First-principles data

| formula | space group | system | functional | remark | result |
|---|---|---|---|---|---|
| reaction Rh(C2H4)(Cp)* → Rh(C2H4)* + (Cp)* on Rh(111) | - | - | r2SCAN+rVV10//rev-vdW-DF2 | the same calculation in rev-vdW-DF2 missed its lab check; DFT didn't follow the whole path; the slab's lower magnetic state isn't used | E$_{a}$ from the adsorbed reactant 0.09 eV |
| HfO$_{2}$ with the tetragonal P42/nmc structure | - | on a (101) polar-phase template at -1% epitaxial strain, each phase in its own minimum-energy orientation | r2SCAN+rVV10 | not checked against measurements | shortest lattice parameter of the pseudocubic cell 4.968 Å; intermediate axis length of the pseudocubic unit cell 5.063 Å; longest pseudocubic lattice constant 5.186 Å |
| Sn-doped tetragonal ZrO$_{2}$ (P42/nmc) with 37.5% of the cation sites substituted | - | zero stress, one Zr$_{20}$Sn$_{12}$O$_{64}$ special quasirandom structure (SQS) | HSE06 hybrid DFT | not checked against measurements; the tetragonal cell is distorted, and is tetragonal only on average | average high-frequency dielectric constant ε$_{∞}$ 4.42 |
| In | I4/mmm | cleavage on the (110) plane, body-centred tetragonal structure, cut between atomic planes 2.28 Å apart | r2SCAN+rVV10 on r2SCAN geometries | not checked against measurements; in r2SCAN the structure is unstable, or nearly so, even before it's strained | Griffith work of fracture after relaxation in a 1×1 in-plane cell (both fracture surfaces together) 1.164 J m⁻²; unrelaxed work of separation (both surfaces combined) 1.178 J m⁻²; maximum traction under rigid separation (estimated at the r2SCAN peak-traction opening) 5.64 GPa |
| O-deficient orthorhombic Pca2_1 HfO$_{2}$ with uncompensated vacancies on 3.12% of the O sites | - | monodomain (111) film under -2% biaxial epitaxial strain, Hf$_{32}$O$_{62}$ cell, long axis along 1, polarization (relative to fluorite) along 3 | r2SCAN meta-GGA | not checked against measurements | elastic stiffness coefficient c11 (Voigt notation) 436 GPa; elastic stiffness coefficient c22 (Voigt notation) 418 GPa; elastic stiffness coefficient c33 (Voigt notation) 383 GPa; elastic stiffness coefficient c23 (Voigt notation) 138 GPa; elastic stiffness coefficient c13 (Voigt notation) 134 GPa; elastic stiffness coefficient c12 (Voigt notation) 178 GPa |
| clean α-Al$_{2}$O$_{3}$(0001) surface | - | surface Al atom (bonded to 5 O; 0.6 Å below the adsorbate-free surface's top heavy atom) beside reacted Ta(NMe2)5 (split into C8H24N4Ta (on Al and O) and C2H6N (on Al)), surface concentration Γ = 0.73 nm⁻² | r2SCAN on r2SCAN+rVV10 geometries | other products may be lower | ground-state Bader charge of Al 2.47 e; Al Bader charge (core-hole state, incl. hole charge) 2.90 e |
| P42/nmc-phase Hf$_{0.25}$Zr$_{0.75}$O$_{2}$ with 3.12% O-site vacancies left uncompensated | - | zero stress, one Zr$_{24}$Hf$_{8}$O$_{62}$ special quasirandom structure (SQS) | r2SCAN+rVV10 | not checked against measurements | theoretical band gap E$_{g}$ (counting any defect levels) 1.32 eV |
| amorphous TiO$_{2}$ surface with an OH density of 4.1 nm⁻² | - | bis(ethylcyclopentadienyl)ruthenium adsorbed on a full inhibitor layer of ethanol (bound by EtOH + OH* → C2H5O* + H2O; 4.1 per nm²), less one molecule per cell,, 1.46 nm² periodic slab model | r2SCAN+rVV10 | one patch of a glass that a learned potential made | closest approach of the molecule's H to any inhibitor O atom 2.36 Å; vertical position of the precursor's Ru atom relative to the topmost non-hydrogen atom of the unperturbed layer, positive above 0.4 Å; net Bader charge on the adsorbed molecule 0.02 e |
| gas-phase dissociative electron attachment e⁻ + RhMe(CO)3 → Rh(CO)3⁻ + CH3 | - | - | B2GP-PLYP-D3(BJ)//ωB97X-D3(BJ) | not checked against measurements | thermodynamic energy threshold E$_{thr}$ at 0 K -0.30 eV |
| the reaction Al(CH3CH(CH2)CH3)2* → Al(CH3CH(CH2)CH3)* + CH3CH(CH2)CH3* on Al/Ir-terminated IrAl(110) | - | - | rev-vdW-DF2 | - | breaking Al-C bond distance at the TS 2.69 Å; magnitude of the imaginary vibrational wavenumber at the saddle point, slab kept rigid 136 cm^-1; Bader charge on the adsorbate in the transition state (net) 0.59 e; zero-point vibrational energy correction to the forward reaction barrier 0.01 eV |
| adsorbed Al(CH$_{3}$)Br$_{2}$ on Mo(111) | - | - | rev-vdW-DF2 | this method missed its lab check | adsorption energy (negative values indicate binding) -3.72 eV; energy of formation from Al(s), HBr(g), CH$_{4}$(g) and H$_{2}$(g) -5.24 eV |
| isolated system of one neutral chromium atom and one neutral rubidium atom | - | most stable electronic state found, E = 0 for the dissociated atoms | scalar-relativistic ωB97M-V | not checked against measurements | interaction energy at a separation of 2 Å 2.494 eV; interaction energy at a separation of 2.2 Å 1.036 eV; interaction energy at a separation of 2.4 Å 0.204 eV; interaction energy at a separation of 2.6 Å -0.307 eV; interaction energy at a separation of 2.8 Å -0.617 eV |
| the reaction cyclo[CH2CH2CH2CH2CH2CH2CHCH]* → cyclo[CH2CH2CH2CHCH2CH2CHCH]* + H* on Si-terminated PtSi(011) (axes b < a < c) | - | - | rev-vdW-DF2 | not checked against measurements | surface reaction energy ΔE, each adsorbate in its own cell -0.22 eV |
| fcc Cu(110) with a thin TiN capping layer generated by melt-quench | - | layer coverage 44 nm⁻², mean over 2 configurations, surface supercell area 108 Å² | PBEsol + Boltzmann transport | the same calculation in r2SCAN missed its lab check; a learned potential made the layer; so thin a layer can crystallize, which makes the result depend on the cell | surface diffuseness 1 − p (0 = fully specular) 0.887; surface-scattering contribution to the resistivity–thickness product per surface, thick-film limit, averaged over current directions 11.62 μΩ cm nm; (ρ − ρ$_{bulk}$)·d per surface of a thick film, current parallel to [1$\bar{1}$0] 11.22 μΩ cm nm; (ρ − ρ$_{bulk}$)·d per surface of a thick film, current parallel to [001] 12.03 μΩ cm nm |
| amorphous oxide with a metal composition of In:Ga:Zn = 4:1:1 | - | 13 O atoms (those within 4 Å of the defect) at an O vacancy (charge +2; the missing O was bonded to 3 In and 1 Zn; nearest metals Zn at 2.1 Å, In at 2.4 Å, In at 2.7 Å, In at 2.8 Å and Ga at 3.2 Å) | r2SCAN meta-GGA | not checked against measurements; a learned potential made the glass; includes a lasting rearrangement of the glass; without the cell's charged background, about 0.2 eV higher per unit of positive charge | mean O 1s binding energy shift in the initial-state approximation, relative to the same atoms without the defect 0.17 eV |
| 4H-SiC | - | Mg replacing Si, 4H, Si(k) site, q = -2, defect concentration 1×10²⁰ cm⁻³, free-carrier scattering neglected | PBEsol (partly with r2SCAN force constants) + T-matrix and Boltzmann transport | the same calculation in r2SCAN missed its lab check on dopants that give free carriers; the defect's scattering is probably a little low | average inverse relaxation time for phonon-defect scattering at 2 THz (force-constant change ΔK only) 0.097 ns⁻¹; average inverse relaxation time for phonon-defect scattering at 3 THz (force-constant change ΔK only) 0.50 ns⁻¹; average inverse relaxation time for phonon-defect scattering at 4 THz (force-constant change ΔK only) 1.9 ns⁻¹; average inverse relaxation time for phonon-defect scattering at 6 THz (force-constant change ΔK only) 41 ns⁻¹; average inverse relaxation time for phonon-defect scattering at 8 THz (force-constant change ΔK only) 110 ns⁻¹; average inverse relaxation time for phonon-defect scattering at 12 THz (force-constant change ΔK only) 65 ns⁻¹ |
| amorphous Nb2O5 | - | one He atom, at one cell's lowest site, centred 2.77 Å from the nearest atom of the undisturbed glass, closest contact He to O 2.80 Å | PBE0-D3(BJ) on r2SCAN+rVV10 geometries | not checked against measurements; a learned potential made the glass | dissolution energy (referenced to the free gas, negative if favorable) -0.04 eV |
| non-crystalline Ga$_{2}$O$_{3}$ | - | O atom (bonded to 3 Ga; 3.89 Å from the defect) at an O vacancy (charge +2; the missing O was bonded to 2 Ga; nearest metals Ga at 2.4 Å, Ga at 2.7 Å, Ga at 3.0 Å, Ga at 3.3 Å and Ga at 3.5 Å) | LAK on r2SCAN geometries | such values missed their lab check; a learned potential made the glass | ¹⁷O NMR quadrupolar coupling parameter C_Q 4.72 MHz |
| amorphous oxide with a metal composition of In:Ga:Zn = 1:1:2 | - | O atom (bonded to 1 Ga and 2 Zn; 3.70 Å from the defect) at an O vacancy (charge 0; the missing O was bonded to 1 In, 1 Ga and 2 Zn; nearest metals In at 1.5 Å, Zn at 2.2 Å, Zn at 2.3 Å, Ga at 2.7 Å and Zn at 3.5 Å) | LAK on r2SCAN geometries | such values missed their lab check; a learned potential made the glass | ¹⁷O NMR quadrupolar coupling parameter C_Q 4.05 MHz |
| amorphous Si$_{3}$N$_{4}$, surface groups: 4.3 NH$_{2}$/nm² + 4.3 NH/nm² | - | reaction [C5HF6O2]* + HfCp(NMe2)3 → NMe2* + [C5HF6O2]Hf(C5H5)(NMe2)2 (HfCp(NMe2)3 = (cyclopentadienyl)tris(dimethylamido)hafnium) at a full inhibitor layer of hexafluoroacetylacetone (enol) (bound by Hhfac + NH2* → C5HO2F6* + NH3; 1.7 per nm²), 1.16 nm² periodic slab model | r2SCAN+rVV10 | one patch of a glass that a learned potential made; the slab has a lower form | reacting Hf-O distance at the transition state 3.67 Å; reacting N-Si distance at the transition state 2.40 Å; reacting Hf-N distance at the transition state 2.49 Å; reacting O-Si distance at the transition state 1.88 Å |
| HCHO* → HCO* + H* on the Si-terminated tetragonal MoSi$_{2}$(112) surface | - | - | r2SCAN+rVV10//rev-vdW-DF2 | the same calculation in rev-vdW-DF2 missed its lab check | E$_{a}$ from the adsorbed reactant 1.24 eV; E$_{TS}$ relative to the gas-phase reactant -0.78 eV |
| clean Si0.5Ge0.5(001)-2×1 | - | band of the bend of SiH bonded to two Ge and Si (2 modes per cell) at the reacting site after the step GeH4(g) → GeH3* + H* (at the two atoms of one dimer (bare Si and bare Si)), 2.5 nm² cell | rev-vdW-DF2 | not checked against measurements; the product may have lower forms | IR intensity per cell with the field normal to the surface 0.6 km/mol |
| amorphous oxide with a metal composition of In:Ga:Zn = 1:4:1 | - | Ga atom (bonded to 5 O; 2.44 Å from the defect) at interstitial H (charge -1; as a hydroxyl; nearest metals Ga at 2.4 Å, Ga at 2.4 Å, Ga at 2.5 Å, In at 2.7 Å and In at 2.9 Å) | HSE06 on r2SCAN geometries | such values missed their lab check; a learned potential made the glass; metals trap two of the electrons, and in HSE06 such forms are almost never as stable as charge +1; includes a lasting rearrangement of the glass | ⁷¹Ga quadrupolar coupling constant C_Q 23.3 MHz |
| a-InGaZnO$_{4}$ at a low density of 5.53 g/cm³ | - | O atom (bonded to 1 In and 2 Ga; 2.94 Å from the defect) at an O vacancy holding two H (charge +2; as one H on metal and a hydroxyl; the missing O was bonded to 2 In and 2 Zn; nearest metals In at 1.9 Å, In at 2.1 Å, Zn at 2.4 Å, Zn at 3.1 Å and Ga at 3.6 Å) | LAK on r2SCAN geometries | such values missed their lab check; a learned potential made the glass | ¹⁷O NMR quadrupolar coupling parameter C_Q 5.44 MHz |
| SnO2 (P42/mnm) with Sb on 4.17% of the Sn sites (1.1×10²¹ cm⁻³) | - | periodic array of neutral dopants, at the undoped r2SCAN lattice, no spin-orbit coupling | LAK on r2SCAN geometries | not checked against measurements | zone-folding-corrected Fermi velocity ratio v$_{F}$(doped)/v$_{F}$(undoped band) 1.01; band-unfolding weight on the Fermi surface 93 %; Sb contribution to the band at the Fermi level 7.8 %; replaced-atom character of the undoped band at the Fermi surface 2.3 % |
| AlN | - | Cr replacing Al, isotropic average, +1 charge state, 2 unpaired spins, electron-phonon scattering not included | PBEsol (partly with r2SCAN force constants) + T-matrix and Boltzmann transport | the same calculation in r2SCAN missed its lab check on dopants that give free carriers; the defect's scattering is probably a little low; leaves out scattering by the defect's spin or reorientation | number density of defects degrading the 300 K lattice thermal conductivity by 10% 1.2e+19 cm^-3; number density of defects degrading the 300 K lattice thermal conductivity by 50% 1.8e+20 cm^-3 |
| bare NiSi (010) substrate (Pnma axes, b < a, c) | - | surface Si atom (bonded to 4 Ni and Si, and to O of the adsorbate; 0.1 Å above the adsorbate-free surface's top heavy atom) beside intact adsorbed CO2, surface concentration Γ = 0.89 nm⁻² | PBEsol ΔSCF on r2SCAN+rVV10 geometries | its lab check passed, but had no case like this; the thin slab distorts; the surface is metastable, as it has a lower form | Si 2p3/2 BE (vs. E$_{F}$, one-point calibration to experiment) 100.06 eV; Si 2p3/2 binding energy shift relative to the substrate peak 0.29 eV |
| gas-phase dissociation GeH2(PMe3)⁻ (in loosely held pieces) → GeH(PMe3) + H⁻ | - | - | ωB97M-V//ωB97X-D3(BJ) | not checked against measurements; the ion is at best metastable; a dipole-bound anion wouldn't show in this basis | ΔE$_{diss}$(0 K) 2.06 eV |
| the gas-phase ion-pair formation e⁻ + SiH2Me → SiH2⁻ + CH3⁺ + e⁻ | - | - | ωB97M-V//ωB97X-D3(BJ) | not checked against measurements | thermodynamic energy threshold E$_{thr}$ at 0 K 11.42 eV |
| additional ruthenium atom in the amorphous Ta$_{4}$N$_{5}$ matrix | - | relaxed from the largest voids, site-averaged | PBEsol on r2SCAN geometries | the same calculation in r2SCAN missed its lab check; a learned potential made the glass; the glass settled further at some sites; single hops understate the barrier to diffusion | minimum single-hop barrier 1.10 eV; transition-state solution energy for the easiest hop, relative to bulk ruthenium 1.86 eV |
| reaction Al(CH3CH(CH2)CH3)3* → Al(CH3CH(CH2)CH3)2* + CH3CH(CH2)CH3* on Al/Ni-terminated NiAl(110) precovered with 1.8 (Cp) per nm² | - | periodic surface cell of 1.64 square nanometres | r2SCAN+rVV10//rev-vdW-DF2 | the same calculation in rev-vdW-DF2 missed its lab check on clean surfaces' barriers; the saddle has no imaginary mode on a rigid slab; getting through the layer probably has a higher barrier; it binds differently on the clean surface | transition-state destabilization relative to the clean surface, both energies referenced to the gas (positive = less stable) 0.73 eV |
| clean W(110) | - | reaction HfI4 → HfI3* + I* at a full inhibitor layer of bis(dimethylamino)dimethylsilane (bound by SiMe2(NMe2)2 → SiC4H12N* + C2H6N*; 1.3 per nm²), 1.48 nm² periodic slab model | r2SCAN+rVV10 | the inhibitors move aside, over an unknown barrier | Bader charge on the reacting Hf atom in the transition state 1.53 e; Bader charge on the reacting I atom in the transition state -0.43 e |